TiN(111), with a full layer of O in the places of the next N, and H on one O in three versus amorphous SiO2 with 4.1 OH per nm², initial uptake of trichloro(cyclopentadienyl)hafnium with no inhibitor, precursor at 10 Pa / transition-state theory on r2SCAN+rVV10 (no better than guessing on published processes) (remark: this method missed its lab check on sticking probabilities; first steps on ideal surfaces, not a film's selectivity; one patch of a glass that a learned potential made; the slab has a lower form; this approach missed its lab check on selectivity; uptake on SiO2 may be too low; uptake on oxidised TiN may be too low) / log₁₀ of the uptake-rate ratio of oxidized TiN to SiO2 at 150 °C -3.4 / log₁₀ of the uptake-rate ratio of oxidized TiN to SiO2 at 250 °C -2.7 / log₁₀ of the uptake-rate ratio of oxidized TiN to SiO2 at 350 °C -2.2